## Y5CN4 (11-20) surface (space group R-3m), 3.4 Å film
HSE06 results
remark: doubtful: it includes the strain energy of another functional's geometry
surface energy per unit area: 1.69 J m⁻²

## cobalt arsenic sulfide (space group Pmn21), Se_S, 1 in 8
rMS-RPBEl results
near-Fermi-level density of states (DOS, window half-width ≈ 0.4 eV): 0.100 states/eV per atom

## Hf2ZrS5Te (space group P1)
PET-OMat-S+D3(BJ) (machine-learned potential) results
enthalpy of formation: -1.54 eV per atom

## Pt3CuAl6 (space group P3m1), neutral B interstitial, 40-atom cell
PBEsol results
near-Fermi-level density of states (DOS, window half-width ≈ 0.4 eV): 0.192 states/eV per atom

## Rb5CoTeO2 (space group P4/mmm)
r2SCAN results
max. atomic spin moment ms: 1.765 μ_B

## Lu2SnCl2 (space group P-3m1)
rev-vdW-DF2 results
enthalpy of formation: -1.46 eV per atom

## TaNb2WSe8 (space group Pmm2)
r2SCAN+D3(BJ) results
cell length a: 3.416 Å
lattice parameter b: 12.94 Å
lattice parameter c: 5.932 Å

## MoCo2Al (space group Fm-3m)
HSE06 results
remark: doubtful: it includes the strain energy of another functional's geometry
enthalpy of formation: -0.27 eV per atom

## TaCoNiSi3 (11-20) surface (space group R3m), 3.9 Å film
MACE-MPA-0 (machine-learned potential) results
surface energy per unit area: 1.69 J m⁻²

## NaN3 (space group R-3m), (10-10) surface, 6.3 Å film
PET-OMat-S (machine-learned potential) results
surface energy per unit area: 0.31 J m⁻²

## Sn2Si6C7Ge (space group Cm), neutral C vacancy (site 4 of 7), 32-atom cell
r2SCAN results
near-Fermi-level density of states (DOS, window half-width ≈ 0.4 eV): 0.116 states/eV per atom

## CoPt2Ni (space group R-3m)
MACE-MPA-0 (machine-learned potential) results
compression modulus: 227 GPa

## Mo3VSeTe7 (space group P3m1), As substituting for Te (site 6 of 7), 1 in 21
TM results
remark: doubtful: the moment doesn't fit the electron count, so bands are partly filled on this k-mesh
M_tot per cell: 2.837 μ_B
max. atomic spin moment ms: 0.861 μ_B

## BaPdAs (11-20) surface (space group P-6m2), 8.6 Å film
TM results
near-Fermi-level density of states (DOS, window half-width ≈ 0.2 eV): 0.751 states/eV per atom

## Ir4Al (100) surface (space group I4/m), 9.0 Å film
HSE06 results
calculated electronic band gap: 0.00 eV

## IrPt2PdSi4 (space group Pm), Ge_Si (site 4 of 4), 6.25% Ge
r2SCAN results
near-Fermi-level density of states (DOS, window half-width ≈ 0.4 eV): 0.223 states/eV per atom

## BaMg6Zn4 (space group P-6m2), neutral V_Zn (9-fold site), 33-atom cell, from the pure elements
SevenNet-0 (machine-learned potential) results
E_f: 0.72 eV

## ZrGeO4 (space group I41/a), Mn substituting for Ge, 25% Mn
HSE06 results
cell length a: 4.868 Å
lattice parameter c: 10.50 Å
average distance from the impurity site to the 4 nearest atoms: 1.814 Å
lattice volume change on a per-atom basis: -0.391 %

## ZrMo2Ga4 (space group I4/mmm)
WC results
near-Fermi-level density of states (DOS, window half-width ≈ 0.4 eV): 0.532 states/eV per atom

## NaLiTiF6 (space group P312)
HSE06 results
remark: doubtful
hole conductivity effective mass (directional harmonic mean): 3.110 mₑ

## scandium orthotantalate (space group P2/m), sheet, 1 layer
HSE06+D3(BJ) results
freestanding-film absorptance A(589 nm): 0.000 %
freestanding-film absorptance A(193 nm): 10.48 %

## InSbTe3 (space group P2/m)
rev-vdW-DF2 results
near-Fermi-level density of states (DOS, window half-width ≈ 0.2 eV): 0.330 states/eV per atom

## Ti2RhPtCu2Al2 (space group P-4m2), neutral V_Cu (site 1 of 2), 32-atom cell
vdW-DF-cx results
near-Fermi-level density of states (DOS, window half-width ≈ 0.4 eV): 0.597 states/eV per atom

## NbMo5W (space group Pm)
v2-sregTM results
near-Fermi-level density of states (DOS, window half-width ≈ 0.4 eV): 0.535 states/eV per atom